Relaxed structures from a DFT study of an O vacancy holding one H in amorphous In-Hf-Zn oxide (In:Hf:Zn = 3:1:2)

They can include metastable forms and reference structures, such as a clean host or a free molecule. Learned potentials proposed many of the starting structures, and made any amorphous part.

A periodic cell (Hf10In30O85Zn20), relaxed in r2SCAN:
145
Lattice="12.2939 0 0 0 12.2939 0 0 0 12.2939" pbc="T T T"
O 3.924 9.347 0.016
In 11.593 1.799 0.083
Zn 2.372 8.137 0.133
In 5.234 1.964 0.233
O 3.084 1.459 0.366
Zn 8.984 8.347 0.364
In 3.245 11.398 0.431
O 8.201 5.321 0.514
O 5.081 4.332 0.59
O 2.062 4.494 0.624
O 11.411 6.624 0.63
O 5.252 12.085 0.643
O 7.193 8.977 0.743
In 6.935 11.017 0.798
Zn 11.957 10.723 1.022
In 8.41 3.368 1.335
Zn 2.225 2.729 1.545
In 5.604 7.782 1.47
O 11.216 0.273 1.618
O 3.7 6.825 1.68
Zn 9.289 0.057 1.81
O 1.276 7.824 1.774
O 0.134 2.652 1.864
O 5.505 2.319 2.257
O 9.468 7.786 2.317
O 8.517 1.681 2.417
In 2.065 5.694 2.382
Hf 11.595 7.564 2.401
O 2.778 10.706 2.383
O 11.691 9.592 2.53
O 8.075 11.077 2.537
O 6.614 6.295 2.68
In 5.355 4.372 2.764
O 3.037 3.894 3.01
Zn 11.466 4.068 2.981
O 9.562 4.349 2.968
Zn 8.579 6.08 2.989
In 2.852 8.593 3.041
Zn 8.529 9.342 3.148
O 0.09 5.736 3.279
Hf 12.04 1.188 3.362
O 4.915 8.62 3.376
Zn 5.054 1.139 3.518
O 2.014 1.221 3.496
Hf 2.442 11.648 4.13
O 0.318 11.732 4.079
O 7.022 3.718 4.185
O 2.347 6.856 4.226
In 8.653 2.461 4.323
O 4.62 11.842 4.442
O 10.368 1.037 4.487
O 0.033 2.949 4.478
O 11.728 7.883 4.526
O 1.676 9.641 4.544
Hf 11.797 9.928 4.535
O 4.934 5.269 4.645
O 9.778 10.109 4.647
In 2.482 2.931 4.739
In 6.239 7.042 4.678
O 7.139 9.046 4.66
Zn 5.415 10.031 4.725
O 8.414 6.728 4.997
O 4.539 2.165 5.23
Zn 9.143 11.864 5.264
Hf 0.602 6.422 5.352
Zn 3.553 6.219 5.636
O 7.767 0.888 5.66
In 5.857 3.78 5.925
O 2.006 4.854 5.933
In 8.659 8.868 6.093
O 3.936 9.441 6.089
O 9.417 3.3 6.175
O 2.267 11.614 6.172
In 5.614 0.505 6.296
O 11.442 5.381 6.325
In 11.486 2.76 6.368
In 9.176 5.426 6.375
O 1.706 2.244 6.562
O 5.102 7.046 6.567
Hf 2.032 9.591 6.62
O 12.152 10.143 6.613
O 1.426 7.61 6.77
O 6.227 10.892 6.886
O 9.126 10.908 7.135
O 7.092 4.996 7.17
O 9.935 8.002 7.42
O 6.365 2.261 7.486
O 4.213 4.194 7.523
O 10.704 1.134 7.573
In 8.541 1.689 7.584
In 2.342 0.648 7.726
In 5.183 8.982 7.663
Zn 11.017 11.518 7.695
Hf 2.168 3.9 7.768
O 7.285 8.603 7.795
O 4.368 0.576 8.029
Zn 11.5 8.892 8.006
O 0.013 3.429 8.196
O 9.556 5.637 8.444
In 5.468 5.906 8.392
In 11.629 5.498 8.52
Hf 7.564 10.72 8.488
O 2.114 9.706 8.655
Zn 8 4.538 8.923
O 1.637 5.396 8.947
O 0.84 0.265 9.039
Hf 4.955 2.565 8.951
O 4.247 7.628 9.104
O 7.984 0.247 9.178
O 2.881 2.532 9.176
O 12.173 7.501 9.158
In 8.683 7.603 9.155
Zn 11.792 1.761 9.307
O 8.773 2.896 9.275
In 2.068 7.54 9.33
O 11.493 10.48 9.4
O 5.664 10.155 9.555
O 7.185 6.183 9.707
Zn 4.78 11.858 9.788
O 5.443 4.261 9.893
O 8.629 9.709 9.87
Hf 1.163 10.821 10.181
O 5.297 1.372 10.479
O 2.988 11.813 10.548
O 11.626 5.23 10.592
O 10.619 0.812 10.716
Zn 2.317 1.445 10.838
Zn 4.97 8.613 10.787
In 9.935 11.035 10.813
In 8.525 1.589 10.864
O 0.681 2.537 10.972
O 1.147 8.917 11.048
In 1.224 4.667 11.066
O 9.559 7.276 11.073
O 2.395 6.532 11.203
In 11.604 7.918 11.193
In 6.534 5.144 11.524
O 5.443 6.966 11.806
In 10.072 5.302 11.895
O 7.189 2.739 12.004
O 0.962 11.456 12.125
O 8.525 12.064 12.124
O 10.015 3.175 12.248
O 10.615 9.609 12.215
Zn 3.817 5.708 12.279

A periodic cell (Hf10In30O85Zn20), relaxed in r2SCAN:
145
Lattice="12.2939 0 0 0 12.2939 0 0 0 12.2939" pbc="T T T"
In 11.597 1.807 0.107
Zn 2.318 8.162 0.051
O 3.915 9.297 0.067
In 5.23 1.961 0.259
O 7.346 2.083 0.321
O 5.118 4.234 0.304
O 3.072 1.443 0.392
O 8.07 5.099 0.361
Zn 9 8.426 0.36
In 3.223 11.391 0.44
O 2.062 4.474 0.62
O 11.527 6.67 0.63
O 5.216 12.071 0.652
In 6.96 11.136 0.862
O 7.272 9.084 1.01
Zn 12.013 10.672 0.996
In 5.565 7.85 1.443
O 11.325 0.174 1.554
Zn 2.187 2.695 1.584
In 8.444 3.338 1.566
Zn 9.372 0.115 1.767
O 3.996 6.35 1.801
O 1.44 7.761 1.771
O 0.145 2.651 1.866
O 5.35 2.474 2.296
O 9.825 4.828 2.348
O 9.533 7.918 2.312
In 2.058 5.714 2.373
Hf 11.598 7.557 2.42
O 2.773 10.741 2.415
In 5.149 4.576 2.515
O 11.83 9.548 2.525
O 9.65 1.902 2.646
O 6.679 6.364 2.618
O 8.059 11.341 2.64
Zn 11.499 4.101 2.938
Zn 8.615 6.229 2.939
O 2.957 3.913 3.033
In 2.807 8.661 3.115
Zn 8.444 9.479 3.08
Hf 11.857 1.21 3.346
O 0.132 5.771 3.327
O 4.865 8.628 3.317
Zn 4.961 1.213 3.507
O 1.988 1.274 3.502
O 7.384 3.576 3.972
O 0.282 11.759 4.008
Hf 2.383 11.712 4.126
O 2.398 6.878 4.25
O 4.614 11.882 4.427
In 8.803 2.219 4.537
O 12.189 2.96 4.462
Hf 11.79 9.95 4.53
O 5.082 5.179 4.569
In 6.275 7.041 4.613
O 11.754 7.904 4.554
O 7.111 9.066 4.611
O 1.647 9.682 4.569
O 9.762 10.059 4.623
Zn 5.38 10.046 4.668
In 2.474 2.939 4.756
O 10.516 0.889 4.915
O 8.445 6.721 4.972
O 4.584 2.198 5.248
Hf 0.622 6.441 5.386
Zn 9.193 11.747 5.442
Zn 3.627 6.098 5.541
In 6.074 3.7 5.714
O 7.797 0.785 5.753
O 2.025 4.849 5.93
O 3.941 9.477 6.05
In 8.64 8.812 6.058
O 2.257 11.647 6.171
In 5.618 0.474 6.281
O 9.46 3.274 6.287
In 11.501 2.567 6.402
In 9.234 5.44 6.393
O 11.456 5.464 6.377
O 5.113 7.056 6.451
O 1.672 2.231 6.558
Hf 2.044 9.616 6.622
O 12.151 10.138 6.611
O 1.445 7.633 6.82
O 6.243 10.889 6.914
O 7.117 4.97 7.048
O 9.17 10.812 7.209
O 6.398 2.258 7.421
O 9.909 7.929 7.391
O 4.18 4.223 7.557
In 5.191 8.986 7.617
O 10.665 1.097 7.747
In 8.536 1.654 7.737
In 2.368 0.653 7.751
Hf 2.149 3.894 7.78
O 7.285 8.6 7.763
Zn 11.079 11.502 7.755
Zn 11.489 8.828 7.947
O 4.401 0.58 8.021
O 12.292 3.389 8.198
In 5.462 5.902 8.237
O 9.501 5.582 8.484
Hf 7.571 10.676 8.52
In 11.568 5.412 8.582
O 2.168 9.725 8.643
Hf 4.988 2.578 8.884
Zn 7.895 4.525 8.897
O 0.818 0.209 8.988
O 1.587 5.355 8.985
O 4.222 7.616 9.023
O 12.12 7.439 9.133
O 2.895 2.511 9.155
In 8.706 7.587 9.168
O 8.021 0.176 9.274
In 2.039 7.505 9.264
Zn 11.822 1.735 9.368
O 8.6 2.88 9.416
O 11.517 10.407 9.402
O 7.103 6.312 9.573
O 5.647 10.155 9.56
O 5.69 4.224 9.752
Zn 4.822 11.902 9.809
O 8.623 9.648 9.91
Hf 1.197 10.795 10.149
O 5.327 1.44 10.475
O 3.011 11.837 10.519
O 11.548 5.205 10.678
Zn 4.913 8.645 10.721
O 10.665 0.765 10.753
In 9.97 11 10.791
Zn 2.364 1.467 10.857
In 8.599 1.589 11.025
O 0.694 2.516 10.974
O 1.137 8.858 10.953
In 1.168 4.671 11.099
O 2.421 6.525 11.188
O 9.504 7.224 11.158
In 11.566 7.867 11.152
In 6.51 5.335 11.388
O 5.429 7.077 11.79
O 1.067 11.336 12.116
O 9.952 3.083 12.245
In 10.077 5.262 12.15
Zn 3.785 5.63 12.225
O 10.666 9.578 12.194
O 8.647 11.946 12.186

A periodic cell (Hf10In30O85Zn20), relaxed in r2SCAN:
145
Lattice="12.2939 0 0 0 12.2939 0 0 0 12.2939" pbc="T T T"
In 11.619 1.788 0.095
Zn 2.331 8.171 0.062
O 3.932 9.295 0.07
In 5.252 1.959 0.279
O 7.373 2.081 0.32
O 5.126 4.235 0.298
O 3.09 1.449 0.382
O 8.095 5.104 0.379
Zn 9.01 8.403 0.351
In 3.231 11.392 0.442
O 2.042 4.457 0.643
O 5.22 12.066 0.619
O 11.532 6.662 0.654
In 6.926 11.075 0.843
O 7.274 9.039 0.974
Zn 12.009 10.668 0.963
O 11.247 0.142 1.506
In 5.577 7.826 1.45
Zn 2.222 2.676 1.617
In 8.454 3.335 1.569
Zn 9.297 0.081 1.696
O 4.001 6.348 1.807
O 1.448 7.772 1.783
O 0.156 2.571 1.905
O 5.403 2.487 2.313
O 9.546 7.903 2.316
O 9.842 4.773 2.401
In 2.058 5.726 2.373
Hf 11.611 7.582 2.432
O 2.814 10.716 2.416
In 5.16 4.574 2.526
O 11.838 9.581 2.517
O 6.698 6.349 2.623
O 8.037 11.29 2.615
O 9.592 1.84 2.666
Zn 11.554 4.088 2.946
Zn 8.636 6.2 2.953
O 2.948 3.947 3.058
In 2.833 8.657 3.131
Zn 8.473 9.457 3.085
Hf 11.636 1.181 3.309
O 0.128 5.777 3.344
O 4.893 8.611 3.332
O 2.52 1.274 3.451
Zn 4.701 1.303 3.513
O 7.394 3.628 4.01
O 0.356 11.882 3.959
Hf 2.476 11.709 4.127
O 2.398 6.887 4.262
O 12.254 2.852 4.446
Hf 11.834 10.019 4.507
O 4.655 11.86 4.459
In 8.737 2.21 4.561
O 5.084 5.194 4.575
In 6.291 7.039 4.619
O 11.785 7.957 4.551
O 7.143 9.057 4.619
O 1.651 9.701 4.564
O 9.793 10.062 4.612
Zn 5.423 10.049 4.674
In 2.43 2.955 4.766
O 10.442 0.856 4.938
O 8.468 6.715 4.978
O 4.579 2.226 5.309
Hf 0.621 6.47 5.395
Zn 9.126 11.707 5.433
Zn 3.633 6.104 5.548
In 6.057 3.712 5.736
O 7.771 0.767 5.768
O 2.022 4.864 5.948
O 3.938 9.463 6.046
In 8.679 8.791 6.057
O 2.267 11.657 6.174
In 5.614 0.474 6.268
O 9.486 3.254 6.282
In 11.528 2.551 6.407
In 9.237 5.411 6.388
O 11.461 5.459 6.361
O 5.126 7.055 6.46
O 1.668 2.235 6.575
Hf 2.05 9.631 6.624
O 12.156 10.163 6.595
O 1.432 7.654 6.832
O 6.242 10.877 6.918
O 7.13 4.97 7.056
O 9.169 10.795 7.202
O 6.423 2.26 7.442
O 9.945 7.928 7.402
O 4.195 4.242 7.585
In 5.2 8.983 7.611
O 10.686 1.09 7.748
In 8.551 1.647 7.743
Zn 11.059 11.491 7.736
In 2.39 0.658 7.757
Hf 2.166 3.902 7.794
O 7.3 8.588 7.755
Zn 11.521 8.836 7.944
O 4.422 0.578 8.033
O 0.004 3.4 8.203
In 5.482 5.911 8.25
O 9.509 5.572 8.478
Hf 7.569 10.661 8.517
In 11.577 5.418 8.577
O 2.171 9.731 8.646
Hf 5.011 2.573 8.893
Zn 7.9 4.512 8.906
O 0.852 0.231 9.016
O 1.602 5.358 8.997
O 4.229 7.62 9.03
O 12.14 7.442 9.137
O 2.913 2.514 9.161
In 8.725 7.579 9.162
O 8.039 0.164 9.262
In 2.052 7.51 9.278
Zn 11.828 1.733 9.367
O 8.65 2.877 9.421
O 11.532 10.42 9.389
O 7.117 6.32 9.587
O 5.663 10.149 9.569
O 5.753 4.208 9.752
Zn 4.843 11.902 9.824
O 8.634 9.633 9.901
Hf 1.208 10.804 10.149
O 5.358 1.441 10.485
O 3.03 11.826 10.526
O 11.568 5.223 10.679
Zn 4.929 8.64 10.726
O 10.662 0.755 10.753
In 9.973 10.986 10.776
Zn 2.379 1.465 10.854
In 8.597 1.569 11.013
O 0.702 2.515 10.972
O 1.144 8.867 10.967
In 1.181 4.665 11.106
O 2.42 6.524 11.208
O 9.524 7.206 11.154
In 11.585 7.844 11.159
In 6.531 5.333 11.399
O 5.424 7.061 11.791
In 10.098 5.251 12.149
O 1.071 11.361 12.118
O 8.601 11.912 12.143
Zn 3.795 5.629 12.228
O 10.671 9.564 12.182
O 9.984 3.08 12.272

A periodic cell (HHf10In30O84Zn20, charge +1), relaxed in r2SCAN:
145
Lattice="12.2939 0 0 0 12.2939 0 0 0 12.2939" pbc="T T T"
O 3.859 9.367 0.016
In 11.61 1.765 0.097
Zn 2.291 8.184 0.057
In 5.242 2.184 0.196
O 7.336 2.033 0.341
O 5.146 4.32 0.298
Zn 8.998 8.396 0.347
O 3.201 1.328 0.414
O 8.078 5.077 0.38
In 3.061 11.359 0.41
H 5.332 11.77 0.524
O 2.109 4.401 0.638
O 11.535 6.656 0.647
In 6.912 11.096 0.82
Zn 11.931 10.661 0.945
O 7.278 9.059 0.991
O 11.217 0.135 1.519
In 5.612 7.818 1.491
Zn 2.251 2.624 1.643
In 8.425 3.323 1.589
Zn 9.27 0.093 1.709
O 4.006 6.36 1.83
O 1.453 7.758 1.785
O 0.173 2.552 1.899
O 5.331 2.485 2.259
O 9.544 7.902 2.31
O 9.849 4.772 2.369
In 2.059 5.709 2.368
Hf 11.608 7.569 2.429
O 2.835 10.733 2.395
O 11.844 9.566 2.499
In 5.163 4.589 2.556
O 6.706 6.341 2.642
O 7.981 11.309 2.599
O 9.585 1.845 2.674
Zn 11.555 4.078 2.935
Zn 8.653 6.2 2.958
O 2.958 3.947 3.074
In 2.835 8.643 3.13
Zn 8.45 9.467 3.065
Hf 11.632 1.178 3.311
O 0.13 5.763 3.341
O 4.89 8.633 3.327
O 2.507 1.285 3.443
Zn 4.675 1.345 3.531
O 7.359 3.587 3.942
O 0.356 11.879 3.947
Hf 2.475 11.713 4.123
O 2.389 6.879 4.266
O 12.26 2.856 4.448
O 4.649 11.872 4.443
O 11.783 7.951 4.547
O 1.658 9.709 4.542
Hf 11.829 10.014 4.486
In 8.736 2.219 4.566
O 5.094 5.194 4.595
In 6.31 7.03 4.647
O 7.141 9.052 4.609
O 9.787 10.079 4.579
Zn 5.423 10.055 4.686
In 2.381 2.971 4.769
O 10.444 0.865 4.942
O 8.473 6.701 4.972
O 4.581 2.233 5.316
Hf 0.614 6.462 5.399
Zn 9.125 11.715 5.423
Zn 3.628 6.107 5.543
In 6.071 3.702 5.734
O 7.769 0.774 5.77
O 2.031 4.868 5.974
In 8.681 8.802 6.04
O 3.929 9.457 6.04
O 2.264 11.658 6.164
In 5.613 0.478 6.26
O 9.474 3.269 6.277
In 11.514 2.557 6.411
In 9.251 5.437 6.412
O 11.468 5.442 6.385
O 5.114 7.053 6.463
O 1.66 2.241 6.582
Hf 2.041 9.627 6.611
O 12.146 10.149 6.575
O 1.408 7.657 6.837
O 6.224 10.877 6.899
O 7.123 4.969 7.051
O 9.158 10.782 7.181
O 9.931 7.895 7.373
O 6.418 2.256 7.452
O 4.198 4.231 7.645
In 5.187 8.97 7.606
In 2.38 0.66 7.742
O 10.677 1.08 7.739
In 8.551 1.634 7.748
O 7.292 8.589 7.734
Zn 11.048 11.481 7.704
Hf 2.157 3.896 7.817
Zn 11.519 8.796 7.908
O 4.415 0.582 8.033
O -0.001 3.377 8.223
In 5.469 5.907 8.242
O 9.49 5.563 8.508
Hf 7.556 10.653 8.496
In 11.561 5.386 8.608
O 2.15 9.735 8.634
Hf 5.012 2.572 8.902
Zn 7.876 4.487 8.903
O 0.841 0.222 8.992
O 1.589 5.344 9.023
O 4.203 7.613 9.033
O 12.113 7.42 9.14
O 2.913 2.502 9.177
In 8.715 7.576 9.151
O 8.035 0.147 9.263
In 2.028 7.5 9.278
Zn 11.82 1.716 9.367
O 8.662 2.864 9.421
O 11.501 10.406 9.358
O 5.642 10.144 9.549
O 7.079 6.347 9.566
O 5.822 4.156 9.793
Zn 4.787 11.871 9.761
O 8.61 9.62 9.886
Hf 1.149 10.79 10.109
O 5.301 1.4 10.524
O 3.001 11.811 10.539
O 10.66 0.743 10.747
O 11.56 5.169 10.706
Zn 4.89 8.664 10.717
In 9.942 10.986 10.746
Zn 2.391 1.44 10.859
In 8.604 1.576 11.024
O 0.733 2.481 11.007
O 1.106 8.87 10.959
In 1.182 4.646 11.134
O 2.393 6.531 11.225
O 9.495 7.181 11.157
In 11.554 7.834 11.154
In 6.552 5.413 11.387
O 5.409 7.116 11.814
O 0.978 11.386 12.082
O 8.589 11.909 12.14
In 10.091 5.228 12.176
Zn 3.794 5.694 12.238
O 10.634 9.56 12.157
O 9.952 3.039 12.284

A periodic cell (HHf10In30O84Zn20, charge +1), relaxed in HSE06:
145
Lattice="12.2939 0 0 0 12.2939 0 0 0 12.2939" pbc="T T T"
Zn 2.3 8.182 0.049
In 11.612 1.77 0.091
In 5.266 2.189 0.206
O 7.366 2.076 0.296
O 5.176 4.314 0.312
O 8.119 5.105 0.337
O 3.218 1.326 0.42
Zn 9.018 8.381 0.354
In 3.042 11.367 0.407
H 5.368 11.763 0.504
O 2.105 4.411 0.641
O 11.514 6.669 0.618
In 6.917 11.038 0.808
O 7.277 9.017 0.976
Zn 11.92 10.679 0.95
O 11.191 0.149 1.509
In 8.508 3.334 1.498
In 5.638 7.774 1.532
Zn 2.248 2.623 1.646
Zn 9.234 0.104 1.689
O 1.47 7.742 1.779
O 0.161 2.539 1.902
O 4.033 6.32 1.857
O 5.347 2.477 2.261
O 9.558 7.885 2.314
O 9.818 4.731 2.442
In 2.085 5.703 2.385
Hf 11.627 7.562 2.413
O 2.81 10.751 2.388
O 11.853 9.557 2.493
In 5.185 4.565 2.591
O 7.982 11.267 2.572
O 9.542 1.846 2.659
O 6.716 6.322 2.689
Zn 11.555 4.074 2.944
Zn 8.669 6.193 2.984
O 2.955 3.935 3.085
In 2.821 8.659 3.12
Zn 8.456 9.444 3.087
Hf 11.608 1.171 3.309
O 0.143 5.759 3.32
O 4.863 8.67 3.278
O 2.511 1.287 3.456
Zn 4.675 1.347 3.543
O 0.343 11.879 3.946
O 7.293 3.579 4.058
Hf 2.47 11.716 4.124
O 2.39 6.891 4.259
O 12.235 2.833 4.458
O 11.793 7.944 4.523
O 1.66 9.715 4.541
Hf 11.829 10.003 4.481
O 4.643 11.866 4.453
In 8.704 2.228 4.552
O 5.086 5.192 4.618
O 7.132 9.005 4.626
O 9.784 10.059 4.592
In 6.355 6.971 4.709
Zn 5.408 10.029 4.678
In 2.402 2.961 4.779
O 10.399 0.857 4.909
O 8.492 6.688 5.01
O 4.561 2.223 5.334
Hf 0.618 6.459 5.388
Zn 9.104 11.715 5.416
Zn 3.627 6.126 5.543
O 7.754 0.786 5.777
In 6.037 3.696 5.783
O 2.03 4.87 5.969
In 8.682 8.804 6.056
O 3.928 9.447 6.061
O 2.261 11.652 6.167
In 5.602 0.476 6.269
O 9.476 3.26 6.264
In 11.502 2.565 6.41
In 9.248 5.403 6.422
O 11.462 5.464 6.383
O 5.127 7.05 6.481
O 1.677 2.247 6.582
Hf 2.037 9.624 6.611
O 12.144 10.146 6.566
O 1.402 7.659 6.815
O 6.214 10.886 6.908
O 7.112 4.978 7.068
O 9.147 10.788 7.173
O 9.921 7.926 7.402
O 6.404 2.254 7.464
O 4.2 4.238 7.646
In 5.187 8.971 7.616
In 2.38 0.665 7.729
O 10.677 1.088 7.722
In 8.544 1.634 7.731
O 7.286 8.6 7.736
Zn 11.035 11.479 7.701
Hf 2.157 3.901 7.814
Zn 11.53 8.797 7.912
O 4.403 0.595 8.038
O -0.001 3.391 8.2
In 5.471 5.91 8.259
O 9.502 5.567 8.499
Hf 7.549 10.656 8.493
In 11.573 5.406 8.59
O 2.132 9.716 8.633
Hf 5.007 2.582 8.913
Zn 7.879 4.496 8.905
O 0.854 0.226 8.983
O 1.603 5.349 9.024
O 4.207 7.616 9.037
O 12.135 7.424 9.144
In 8.706 7.587 9.145
O 8.031 0.157 9.244
O 2.915 2.519 9.18
In 2.037 7.497 9.295
Zn 11.827 1.716 9.36
O 8.643 2.854 9.403
O 11.498 10.422 9.365
O 5.644 10.152 9.546
O 7.086 6.354 9.58
O 5.808 4.182 9.794
Zn 4.777 11.879 9.765
O 8.611 9.635 9.88
Hf 1.151 10.795 10.105
O 5.292 1.417 10.536
O 2.992 11.816 10.54
O 11.59 5.159 10.671
Zn 4.89 8.668 10.733
In 9.936 10.987 10.748
O 10.645 0.748 10.752
Zn 2.403 1.448 10.863
In 8.592 1.553 10.983
O 0.737 2.483 11.015
O 1.107 8.874 10.959
In 1.196 4.652 11.132
O 9.523 7.207 11.12
In 11.561 7.873 11.142
O 2.41 6.524 11.225
In 6.546 5.421 11.394
O 5.41 7.116 11.847
In 10.102 5.261 12.081
O 0.971 11.39 12.075
O 8.563 11.904 12.121
O 10.002 3.083 12.246
O 10.632 9.574 12.152
Zn 3.802 5.68 12.266
O 3.831 9.401 12.279

A periodic cell (Hf10In30O85Zn20), relaxed in HSE06:
145
Lattice="12.2939 0 0 0 12.2939 0 0 0 12.2939" pbc="T T T"
In 11.617 1.799 0.092
Zn 2.345 8.162 0.057
O 3.922 9.308 0.056
In 5.277 1.954 0.289
O 7.407 2.12 0.282
O 5.161 4.231 0.316
O 8.144 5.134 0.343
O 3.111 1.45 0.383
Zn 9.022 8.391 0.355
In 3.245 11.393 0.445
O 2.041 4.462 0.639
O 11.501 6.669 0.624
O 5.24 12.056 0.605
In 6.918 11.029 0.826
O 7.257 9.006 0.932
Zn 12.007 10.687 0.965
O 11.223 0.154 1.491
In 8.544 3.348 1.487
In 5.593 7.789 1.479
Zn 2.221 2.674 1.614
Zn 9.262 0.087 1.669
O 4.019 6.315 1.827
O 1.462 7.756 1.779
O 0.144 2.559 1.913
O 5.407 2.478 2.314
O 9.552 7.888 2.317
In 2.078 5.716 2.382
Hf 11.627 7.576 2.412
O 2.813 10.723 2.415
O 11.845 9.573 2.508
In 5.18 4.553 2.556
O 9.778 4.7 2.556
O 8.034 11.248 2.576
O 9.552 1.826 2.653
O 6.702 6.337 2.657
Zn 11.547 4.082 2.961
Zn 8.643 6.197 2.987
O 2.94 3.935 3.067
In 2.825 8.664 3.124
Zn 8.486 9.443 3.107
Hf 11.611 1.174 3.306
O 0.135 5.772 3.318
O 4.876 8.616 3.313
O 2.525 1.271 3.465
Zn 4.695 1.315 3.534
O 0.345 11.879 3.951
O 7.317 3.612 4.125
Hf 2.474 11.708 4.13
O 2.395 6.893 4.253
In 8.707 2.229 4.544
O 12.239 2.828 4.459
O 11.791 7.951 4.522
Hf 11.836 10.008 4.498
O 4.65 11.856 4.474
O 5.074 5.199 4.59
O 7.138 9.031 4.631
O 1.655 9.705 4.561
O 9.794 10.052 4.622
In 6.307 7.01 4.654
Zn 5.411 10.033 4.675
In 2.433 2.946 4.771
O 10.406 0.859 4.915
O 8.465 6.712 5.019
O 4.557 2.218 5.332
Hf 0.622 6.466 5.379
Zn 9.112 11.714 5.428
Zn 3.628 6.118 5.548
O 7.761 0.783 5.774
In 6.014 3.714 5.788
O 2.018 4.866 5.946
In 8.678 8.789 6.066
O 3.935 9.455 6.068
O 2.259 11.652 6.178
In 5.609 0.478 6.279
O 9.487 3.247 6.274
In 11.515 2.555 6.407
In 9.223 5.382 6.392
O 11.449 5.483 6.353
O 5.135 7.053 6.475
O 1.686 2.239 6.578
Hf 2.044 9.626 6.625
O 12.155 10.161 6.585
O 1.421 7.656 6.806
O 6.23 10.887 6.923
O 7.118 4.975 7.08
O 9.16 10.801 7.192
O 9.936 7.961 7.426
O 6.411 2.259 7.457
O 4.201 4.249 7.587
In 5.199 8.982 7.62
In 2.393 0.663 7.743
O 10.69 1.097 7.739
In 8.545 1.656 7.723
Zn 11.041 11.487 7.732
Hf 2.168 3.905 7.792
O 7.294 8.6 7.754
Zn 11.533 8.839 7.947
O 4.412 0.592 8.04
O 0.006 3.415 8.178
In 5.489 5.915 8.266
In 11.59 5.442 8.547
O 9.52 5.578 8.467
Hf 7.563 10.662 8.508
O 2.154 9.711 8.645
Hf 5.01 2.583 8.909
Zn 7.905 4.519 8.909
O 0.884 0.245 9.031
O 1.616 5.365 8.992
O 4.234 7.622 9.034
O 12.162 7.451 9.138
In 8.716 7.591 9.149
O 8.028 0.176 9.234
O 2.919 2.533 9.17
In 2.061 7.506 9.295
Zn 11.834 1.733 9.364
O 8.64 2.868 9.408
O 11.536 10.443 9.397
O 7.126 6.326 9.602
O 5.669 10.151 9.564
O 5.749 4.228 9.761
Zn 4.84 11.909 9.823
O 8.642 9.651 9.887
Hf 1.218 10.808 10.154
O 5.366 1.451 10.495
O 3.037 11.815 10.538
O 11.605 5.222 10.631
Zn 4.935 8.638 10.741
O 10.636 0.766 10.765
In 9.971 10.989 10.778
Zn 2.383 1.461 10.858
In 8.561 1.53 10.964
O 0.703 2.517 10.98
O 1.15 8.867 10.972
In 1.196 4.667 11.099
O 9.549 7.238 11.11
In 11.593 7.883 11.146
O 2.436 6.513 11.206
In 6.534 5.337 11.412
O 5.424 7.051 11.817
In 10.106 5.287 12.022
O 1.081 11.361 12.118
O 8.566 11.9 12.117
O 10.671 9.578 12.176
O 10.051 3.149 12.258
Zn 3.806 5.611 12.251
